Computed values

- C in Fd$\bar{3}$m, No. 227, Ar in an interstitial position, neutral: HSE06 (remark: from a small supercell, whose images affect the defect strongly) minimum argon–carbon separation r$_{min}$ 1.45 Å, Ar–C stretching force constant for the nearest C atom 53.3 eV/Å², d(Ar–C) for the 2nd–3rd nearest C atoms 1.66 Å, bond-stretching force constant between argon and each of its 2nd to 3rd closest carbon atoms 18.4 eV/Å²